formula; symmetry; theory; result; experimental value
Mo3CH2; Immm; r2SCAN meta-GGA; "crystallographic density D_x 8.98 g/cm^3; energy relative to competing phases 64 meV atom⁻¹; cohesive energy (E_coh) 4.94 eV atom⁻¹; N(E_F) 0.44 per eV per atom"; -
vaterite calcium carbonate (Cc model); -; r2SCAN meta-GGA; "crystallographic density D_x 2.66 g/cm^3; energy relative to competing phases 7 meV atom⁻¹; cohesive energy (E_coh) 6.07 eV atom⁻¹"; "CaCO3 (R-3c): cohesive energy 2849.3 kJ/mol (298 K, standard enthalpy of atomisation); CaCO3 (vaterite): density 2.653 g/cm³ (298 K, X-ray)"
rhenium iridium boride Re2IrB6; P-62m; r2SCAN meta-GGA; "crystallographic density D_x 12.75 g/cm^3; energy relative to competing phases 13 meV atom⁻¹; cohesive energy (E_coh) 6.95 eV atom⁻¹; N(E_F) 0.20 per eV per atom"; -
Sc2Rh4InAl; P4/mmm; DFT (PBEsol); "crystallographic density D_x 8.73 g/cm^3; energy relative to competing phases 6 meV atom⁻¹; N(E_F) 0.16 per eV per atom"; -